Calculated properties

V3Ir in Pm-3n, on the lattice of Ti3Ir / PET-MAD-S 1.6 (machine-learned potential) / lowest q = 0 optical phonon frequency ν_opt (minus sign if imaginary) 97.50 cm^-1
MgCdS2 in P3m1, on the lattice of MgCdSe2 / DFT-PBE / lowest q = 0 optical phonon frequency ν_opt (minus sign if imaginary) 71.41 cm^-1 / mean clamped-ion dielectric constant 5.055 / direction-averaged n(0) 2.248
ordered HgBr0.5I0.5 in I4mm, no. 107, biaxial ε∥ = +2%, (110) plane / DFT-PBEsol / lowest q = 0 optical phonon frequency ν_opt (minus sign if imaginary) 20.70 cm^-1 / mean clamped-ion dielectric constant 7.565 / direction-averaged n(0) 2.750
CoLiOSe in R3m, no. 160, external pressure of 3 GPa / DFT-PBEsol / lowest q = 0 optical phonon frequency ν_opt (minus sign if imaginary) 193.2 cm^-1
Ti3GeO8 in Cmmm, no. 65, cell parameters taken from Sn3GeO8 / MACE-MPA-0+D3(BJ) (machine-learned potential) / lowest q = 0 optical phonon frequency ν_opt (minus sign if imaginary) -226.6 cm^-1
silver zinc tin sulfide in I-42m, no. 121 / DFT-PBEsol / lowest q = 0 optical phonon frequency ν_opt (minus sign if imaginary) 40.00 cm^-1
ordered Ge0.25Si0.75 in P-4m2, no. 115, biaxially strained by +2% in the (100) plane, cell otherwise fixed / PET-MAD-S 1.6 (machine-learned potential) / lowest q = 0 optical phonon frequency ν_opt (minus sign if imaginary) 142.8 cm^-1
molybdenum mononitride in P63/mmc, no. 194 / DFT-r2SCAN / lowest q = 0 optical phonon frequency ν_opt (minus sign if imaginary) 113.6 cm^-1